{"formula": "MgSb4Te7(10-13) slab", "sg": "P-3m1, trigonal", "xc": "r2SCAN+rVV10", "specific surface energy [J/m2]": 0.42}
{"formula": "KCuSc2Se4", "sg": "Cmcm", "case": "(110) surface", "xc": "r2SCAN+rVV10", "specific surface energy [J/m2]": 0.63}
{"formula": "HfNb2Mo", "sg": "F-43m", "case": "(311) surface", "xc": "r2SCAN meta-GGA", "specific surface energy [J/m2]": 2.30}
{"formula": "CaPd4Sn2(210) slab", "sg": "P42/mnm, tetragonal", "xc": "r2SCAN meta-GGA", "specific surface energy [J/m2]": 1.03}
{"formula": "V8NH2(111) slab", "sg": "C2/m, monoclinic", "xc": "r2SCAN meta-GGA", "specific surface energy [J/m2]": 2.75}
{"formula": "NdGaSi(101) slab", "sg": "I41md, tetragonal", "xc": "r2SCAN+rVV10", "specific surface energy [J/m2]": 1.41}
{"formula": "PrNiSi2(111) slab", "sg": "Cmcm, orthorhombic", "case": "no spin", "xc": "r2SCAN meta-GGA", "specific surface energy [J/m2]": 1.43}
{"formula": "chalcopyrite silver indium sulfide(312) slab", "xc": "r2SCAN+rVV10", "specific surface energy [J/m2]": 0.67}